OH/monolayer MoS2, freestanding, coverage 0.72 per nm², intact; r2SCAN+rVV10; shortest O_ads–S_surf bond distance 1.83 Å; largest change in d(O–H) from the free to the adsorbed molecule -0.003 Å